DFT results

* monoclinic Al3BAs4 in Cm, lattice parameters set to Ga3BAs4 values: DFT (PBEsol) arithmetic mean of the Voigt and Reuss shear moduli 47.31 GPa, polycrystalline Young's modulus (Hill) 119.0 GPa, vL (polycrystal) 6.032 km s⁻¹, vt (polycrystal) 3.448 km s⁻¹, θD from elastic constants 417.4 K
* cubic FeNbF6 in Fm-3m: PET-OMat-S (machine-learned potential) arithmetic mean of the Voigt and Reuss shear moduli 22.88 GPa, polycrystalline Young's modulus (Hill) 62.07 GPa, C11 157.3 GPa, C12 29.49 GPa, C44 9.54 GPa, isotropic Poisson ratio (VRH) 0.356
* trigonal Ca3Cu2Hg2P4 in P-3m1: BEEF-vdW arithmetic mean of the Voigt and Reuss shear moduli 33.00 GPa, polycrystalline Young's modulus (Hill) 82.92 GPa, C11 129.7 GPa, C12 41.58 GPa, C13 27.67 GPa
* orthorhombic HgZnSeTe in Pmm2: PBEsol+D3(BJ)+U arithmetic mean of the Voigt and Reuss shear moduli 17.69 GPa, polycrystalline Young's modulus (Hill) 48.05 GPa, isotropic Poisson ratio (VRH) 0.358, vL (polycrystal) 3.306 km s⁻¹, vt (polycrystal) 1.556 km s⁻¹, θD from elastic constants 174.1 K
* rhombohedral Ca3Ir2O6 in R-3c: MACE-MPA-0 (machine-learned potential) arithmetic mean of the Voigt and Reuss shear moduli 19.36 GPa, polycrystalline Young's modulus (Hill) 53.96 GPa, C11 95.43 GPa, C12 61.03 GPa, C13 73.19 GPa, C33 211.1 GPa
* cubic MgNbRuAl in F-43m: PET-OMat-S (machine-learned potential) arithmetic mean of the Voigt and Reuss shear moduli 66.34 GPa, polycrystalline Young's modulus (Hill) 173.4 GPa, C11 201.1 GPa, C12 123.8 GPa, C44 95.31 GPa, isotropic Poisson ratio (VRH) 0.307
* tetragonal Fe4IrNiSi2 in P-4m2: PET-OMat-S (machine-learned potential) arithmetic mean of the Voigt and Reuss shear moduli 68.64 GPa, polycrystalline Young's modulus (Hill) 185.4 GPa, C11 331.7 GPa, C12 113.4 GPa, C13 178.5 GPa, C33 257.4 GPa
* tetragonal TaTiCo4Al2 in P4/mmm: SevenNet-l3i5 (machine-learned potential) arithmetic mean of the Voigt and Reuss shear moduli 34.23 GPa, polycrystalline Young's modulus (Hill) 96.51 GPa, C11 263.7 GPa, C12 112.7 GPa, C13 170.1 GPa, C33 181.1 GPa
* orthorhombic Li2HgSiS2Se2 in Fmm2: DFT (PBEsol) arithmetic mean of the Voigt and Reuss shear moduli 16.12 GPa, polycrystalline Young's modulus (Hill) 42.67 GPa, isotropic Poisson ratio (VRH) 0.324, vL (polycrystal) 3.740 km s⁻¹, vt (polycrystal) 1.910 km s⁻¹
* Pt3Ni2Al in Cmmm: EAM (force field) arithmetic mean of the Voigt and Reuss shear moduli 54.81 GPa, polycrystalline Young's modulus (Hill) 150.8 GPa, isotropic Poisson ratio (VRH) 0.376, vL (polycrystal) 4.279 km s⁻¹, vt (polycrystal) 1.910 km s⁻¹, θD from elastic constants 269.9 K
* trigonal Hf3CoNi2Si3 in P3m1: SevenNet-0 (machine-learned potential) arithmetic mean of the Voigt and Reuss shear moduli 34.17 GPa, polycrystalline Young's modulus (Hill) 95.42 GPa, C11 188.2 GPa, C12 138.4 GPa, C13 136.3 GPa, C33 183.3 GPa
* LuCuO2 in R-3m: vdW-DF-C09 arithmetic mean of the Voigt and Reuss shear moduli 33.59 GPa, polycrystalline Young's modulus (Hill) 92.91 GPa, C11 193.7 GPa, C12 67.77 GPa, C13 100.0 GPa